At the r2SCAN level, the Na₂WS₄ (100) surface in Fd3̄m (different surface termination) (remark: may be polar) shows a surface energy of 0.46 J/m2.